Simulation summary

GGA-PBE predicts that a 2D slab of monoclinic Sn2PtSSe5 (Cm, #8) (1 monolayer) (remark: doubtful) has an ionization energy of 5.7 eV.

GGA-PBE predicts that a thin film exposing the (11-20) face of CdGeN2 (ca. 8 Å thick, in the ordered crystal's own setting, outermost Cd sites occupied by Hg) has an ionization energy of 5.4 eV.

GGA-PBE predicts that the (110) surface of SiGeO4 (I41md) (8.6 Å film) has an ionization energy of 8.7 eV.

DFT-LDA gives the (110) surface plane of chalcopyrite AgGaS2 (I-42d, #122) (4.1 Å thin film) an ionization energy of 6.5 eV.

HSE03 gives the (11-20) surface plane of rhombohedral PbSnSSe (R3m, #160) (8.5 Å thin film) an ionization energy of 4.8 eV.

GGA-PBE gives the (100) surface plane of monoclinic InGaO3 (C2/m, #12) (6.5 Å thin film) an ionization energy of 6.7 eV.

GGA-PBEsol predicts that a thin film exposing the (001) face of ZrSiO4 (thickness ~8 Å, S replacing the outermost O atoms) has an ionization energy of 6.0 eV.

DFT-LDA gives a sheet of InGaSe2 (Cm) (1 layer) (remark: doubtful) an ionization energy of 6.1 eV.

GGA-PBEsol gives a thin film exposing the (11-20) face of MgZnSe2 (thickness: approx. 10 Å) an ionization energy of 6.0 eV.

r²SCAN predicts that the (100) surface plane of monoclinic Sc3In2N5 (C2/m, #12) (18.4 Å thin film) has an ionization energy of 5.2 eV.

PBEsol+D3(BJ) predicts that a 2D slab of rhombohedral CdSnS2 (R3m, #160) (2L) (remark: doubtful) has an ionization energy of 6.4 eV.

r²SCAN gives the (110) surface of zinc-blende GaAs (F-43m) (8.0 Å film) an ionization energy of 5.2 eV. As measured, it has an ionisation energy of 5.5 eV (zinc blende, single crystal, (110) face, cleaved in UHV).